Computed values

Task: estimate the r2SCAN+rVV10 result for a polar o-phase (Pca21) Hf0.5Zr0.5O2 (101) film with 8 layers of metal ions and vacuum on both sides (polar axis along c, alternating Hf and Zr planes, 2 OH⁻ adsorbed on the positive surface and 2 H⁺ on the negative surface per 37 Å² cell) (remark: not checked against measurements; it may have no barrier to the lower form; only metastable).
Answer: normalised mid-film polar displacement δ/δ_bulk along the bulk displacement direction 192 %, magnitude of the in-plane cation–anion polar displacement at the film center 0.378 angstrom and polar displacement Δz (cation minus anion) in the central layers of the slab, toward the positive surface 0.406 angstrom

Q: What does r2SCAN+rVV10 give for a polar o-phase (Pca21) ZrO2 (100) film with 6 layers of metal ions and vacuum on both sides (polar c axis, 1 O replaced with Cl (2 Cl per O) on each face of a 26 Å² surface cell) (remark: not checked against measurements)?
A: The normalised mid-film polar displacement δ/δ_bulk along the bulk displacement direction is 106 %, the magnitude of the in-plane cation–anion polar displacement at the film center is 0.305 angstrom and the out-of-plane cation–anion polar displacement magnitude δ_⊥ at the film center is 0.000 angstrom.

Q: What does r2SCAN+rVV10 give for a polar o-phase (Pca21) HfO2 (001) film with 8 layers of metal ions and vacuum on both sides (polar along c, 1×2 lateral cell, O²⁻ excess on the positive face and equal deficit on the negative face, each 1 per 52 Å²) (remark: not checked against measurements)?
A: The normalised mid-film polar displacement δ/δ_bulk along the bulk displacement direction is 110 %, the magnitude of the in-plane cation–anion polar displacement at the film center is 0.009 angstrom and the polar displacement Δz (cation minus anion) in the central layers of the slab, toward the positive surface is 0.316 angstrom.